We ran HSE03 on CoPd2 [Cmcm] and found that its DOS within ~0.2 eV of E_F is 0.301 states/eV per atom, its spin polarization near the Fermi level is -42.33 % and its largest atomic spin magnetic moment is 2.560 μB. When Ta5WFe4 [P4/mmm, #123] (at 3 GPa) is calculated with DFT-r2SCAN, the DOS within ~0.2 eV of E_F is 0.670 states/eV per atom, the spin polarization near the Fermi level is 30.49 % and the largest atomic spin magnetic moment is 1.647 μB. We ran DFT (LDA) on V2MoNi [P4/mmm, #123] (at 1.5 GPa) and found that its DOS within ~0.2 eV of E_F is 1.278 states/eV per atom. We ran OFR2 on CaFePtSi2 [I-4m2, #119] and found that its DOS within ~0.2 eV of E_F is 0.404 states/eV per atom.